Task: estimate the PBEsol ΔSCF on HSE06 geometries result for an N atom (bonded to 1 H at 1.01 Å and 3 Ga at 1.95 to 1.97 Å; bonded to the added H; 6.2 Å into the GaN from the interface at the N face (000-1) of GaN) at interstitial H (charge +1; 5.2 Å into the GaN from the interface at the N face (000-1) of GaN) in a stack of Si3N4 on the polar faces of GaN (remark: atoms' shifts narrowly missed their lab check; one small model of the interface).
Answer: core-level N 1s binding-energy shift (relative to the mean line inside the GaN without the defect) 1.17 eV, initial-state part of the N 1s shift (relative to the mean line inside the GaN without the defect) 0.82 eV and final-state (screening) part of the N 1s shift (relative to the mean line inside the GaN without the defect) 0.35 eV

Q: What does r2SCAN ΔSCF give for a complex of Zr replacing Al and interstitial H (Zr_{Al}–H_{i}) in wurtzite AlN (space group P63mc, no. 186) (charge 0, atom: N with 4 Al at 1.91 to 1.95 Å and 1 Zr at 2.92 Å, 2.9 Å from the defect) (remark: such values missed their lab check)?
A: The core-level N 1s binding-energy shift (relative to the perfect crystal) is 0.35 eV, the initial-state part of the N 1s shift (relative to the perfect crystal) is 0.49 eV and the final-state (screening) part of the N 1s shift (relative to the perfect crystal) is -0.14 eV.

Task: estimate the PBEsol ΔSCF on r2SCAN+rVV10 geometries result for an N atom (in C4H10N; bonded to 2 C, and to Ge of the surface) of the adsorbed product of the step SiH2(NEt2)2 → SiH2(NEt2)* + NEt2* on Ge(100)-p(2×2) (clean, buckled dimers) (surface concentration Γ = 0.78 nm⁻²) (remark: not checked against measurements; the product may have lower forms).
Answer: core-level N 1s binding-energy shift (relative to N bonded to 2 C and Si in gaseous SiH2(NEt2)2) -1.13 eV

Q: What does r2SCAN ΔSCF on r2SCAN+rVV10 geometries give for an N atom (bonded to 2 C and Hf) of intact adsorbed Hf(NMe2)4 on hydroxylated MgO(111) substrate with 13.1 × 10¹⁴ bridging OH groups/cm² (surface concentration Γ = 1.09 nm⁻²) (remark: not checked against measurements)?
A: The core-level N 1s binding-energy shift (relative to N bonded to 2 C and Hf in gaseous Hf(NMe2)4) is -2.54 eV, the initial-state part of the N 1s shift (relative to N bonded to 2 C and Hf in gaseous Hf(NMe2)4) is -1.76 eV and the final-state (screening) part of the N 1s shift (relative to N bonded to 2 C and Hf in gaseous Hf(NMe2)4) is -0.78 eV.

Q: What does PBEsol ΔSCF on HSE06 geometries give for an N atom (bonded to 4 Ga at 1.91 to 1.99 Å; 2.3 Å from the defect's centre; 3.6 Å into the GaN from the interface at the N face (000-1) of GaN) at interstitial H (charge -1; 2.3 Å into the GaN from the interface at the N face (000-1) of GaN) in a stack of Al0.25Ga0.75N/GaN(0001) with the Al0.25Ga0.75N coherently strained to the substrate (remark: atoms' shifts narrowly missed their lab check; one small model of the interface; the alloy is an ordered stand-in)?
A: The core-level N 1s binding-energy shift (relative to the mean line inside the GaN without the defect) is -0.56 eV, the initial-state part of the N 1s shift (relative to the mean line inside the GaN without the defect) is -0.52 eV and the final-state (screening) part of the N 1s shift (relative to the mean line inside the GaN without the defect) is -0.04 eV.

Q: What does r2SCAN ΔSCF on HSE06 geometries give for an N atom (bonded to 2 Si at 1.66 to 1.70 Å and 1 As at 2.04 Å; bonded to the added As; 1.8 Å into the amorphous Si3N4 from the interface) at a Si dangling bond (backed by two N and one O) with As in place of the Si (charge 0; 0.4 Å into the amorphous Si3N4 from the interface) in a stack of SiO2 on the Si3N4 substrate (remark: atoms' shifts narrowly missed their lab check; one small model of the interface)?
A: The core-level N 1s binding-energy shift (relative to the mean line inside the amorphous Si3N4 without the defect) is -0.14 eV.

Task: estimate the r2SCAN ΔSCF on r2SCAN+rVV10 geometries result for an N atom (in C6H14N; bonded to 2 C, and to Ga of the surface) of the adsorbed product of the step SiH3(NiPr2) → SiH3* + NiPr2* on GaAs(110) (clean surface) (surface concentration Γ = 0.74 nm⁻²) (remark: not checked against measurements; the product may have lower forms).
Answer: core-level N 1s binding-energy shift (relative to N bonded to 2 C and Si in gaseous SiH3(NiPr2)) -1.87 eV, initial-state part of the N 1s shift (relative to N bonded to 2 C and Si in gaseous SiH3(NiPr2)) 0.27 eV and final-state (screening) part of the N 1s shift (relative to N bonded to 2 C and Si in gaseous SiH3(NiPr2)) -2.14 eV

Q: What does HSE06 ΔSCF on r2SCAN geometries give for a complex of a Si-on-N antisite defect and Ti replacing Si (SiN–TiSi) in beta-Si3N4 (charge +1, on the N site with 3 Si at 1.73 Å, atom: N with 2 Si at 1.71 Å and 1 Ti at 1.86 Å, 1.9 Å from the defect) (remark: such values missed their lab check)?
A: The core-level N 1s binding-energy shift (relative to the same site in the perfect crystal) is -0.11 eV and the core-level N 1s binding-energy shift (relative to the mean over N's sites in the perfect crystal) is -0.01 eV.

Q: What does r2SCAN ΔSCF on r2SCAN+rVV10 geometries give for an N atom (bonded to 2 H and C, and to Si of the surface) of intact adsorbed aniline on bare 4H-SiC(11-20) (surface concentration Γ = 0.93 nm⁻²) (remark: not checked against measurements)?
A: The core-level N 1s binding-energy shift (relative to N bonded to 2 H and C in gaseous aniline) is 0.44 eV, the initial-state part of the N 1s shift (relative to N bonded to 2 H and C in gaseous aniline) is 2.64 eV and the final-state (screening) part of the N 1s shift (relative to N bonded to 2 H and C in gaseous aniline) is -2.20 eV.

Q: What does HSE06 ΔSCF on r2SCAN geometries give for interstitial W in wurtzite GaN (space group P63mc) (charge 0, atom: N with 1 W at 1.81 Å and 2 Ga at 1.86 to 1.98 Å, 1.8 Å from the defect) (remark: such values missed their lab check; metastable, as the same atoms form a lower defect)?
A: The core-level N 1s binding-energy shift (relative to the perfect crystal) is -0.65 eV.

Q: What does PBEsol ΔSCF on r2SCAN geometries give for a complex of N replacing O and an O vacancy (NO–VO) in HfSiO4 (space group I41/amd, no. 141) (charge +3, atom: N with 1 O at 1.57 Å, 1 Si at 1.81 Å and 2 Hf at 2.24 to 2.34 Å, part of the defect) (remark: such values missed their lab check; less sure, as charge may have moved towards the hole)?
A: The core-level N 1s binding-energy shift (relative to N on O's site at charge -1) is 5.11 eV.

Task: estimate the RPBE ΔSCF on r2SCAN+rVV10 geometries result for an N atom (bonded to H, N and C) of intact adsorbed benzotriazole on Si-terminated bare CoSi2(111) surface (outermost trilayer Si-Co-Si) (surface concentration Γ = 0.91 nm⁻²) (remark: not checked against measurements).
Answer: core-level N 1s binding-energy shift (relative to N bonded to H, C and N in gaseous benzotriazole, after adding the adsorbate-free surface's work function) -0.58 eV

Task: estimate the HSE06 ΔSCF on r2SCAN+rVV10 geometries result for an N atom (in C8H21N2Sn; bonded to 2 C and Sn, and to Zn of the surface; one of 2 alike) of the adsorbed product of the step O-H* + Sn(tBu)(NMe2)3 → O-Sn(tBu)(NMe2)2* + HNMe2 on hydroxylated wurtzite ZnO(0001), with 5.6 bridging OH per nm² (coverage 0.92 per nm²) (remark: not checked against measurements; the slab has an unscreened polarization field; the product may have lower forms).
Answer: core-level N 1s binding-energy shift (relative to N bonded to 2 C and Sn in gaseous Sn(tBu)(NMe2)3) -1.74 eV

Task: estimate the HSE06 ΔSCF result for an N atom (bonded to 3 Ga at 1.84 to 1.85 Å; 2.2 Å from the defect's centre; 3.5 Å into the GaN from the interface at the N face (000-1) of GaN) at a Ga vacancy (charge -3; 4.2 Å into the GaN from the interface at the N face (000-1) of GaN) in a stack of Al2O3 on GaN(0001) (remark: atoms' shifts narrowly missed their lab check; one small model of the interface; the glass has partly ordered).
Answer: core-level N 1s binding-energy shift (relative to the mean line inside the GaN without the defect) -2.56 eV

Q: What does HSE06 ΔSCF on r2SCAN+rVV10 geometries give for an N atom (in C7H20NSi, which has no bond to the surface; bonded to H, 2 C and Si; donating an H bond to O) of reacted SiMe3(NEt2) (turned into C7H20NSi (with H from the slab, with no bond to the surface)) on hydroxyl-covered anatase TiO2(001) with a terminal OH density of 4.7 × 10¹⁴ cm⁻² (surface concentration Γ = 0.78 nm⁻²) (remark: not checked against measurements; the real surface's full reconstruction is left out; other products may be lower)?
A: The core-level N 1s binding-energy shift (relative to N bonded to 2 C and Si in gaseous SiMe3(NEt2)) is 3.09 eV.

Task: estimate the HSE06 ΔSCF on r2SCAN geometries result for a complex of F replacing O and N replacing O (FO–NO) in tetragonal SnO (charge 0, atom: N with 4 Sn at 2.16 to 2.20 Å, 1 F at 2.75 Å and 3 O at 2.78 Å, part of the defect) (remark: such values missed their lab check).
Answer: core-level N 1s binding-energy shift (relative to N on O's site at charge -1) 0.30 eV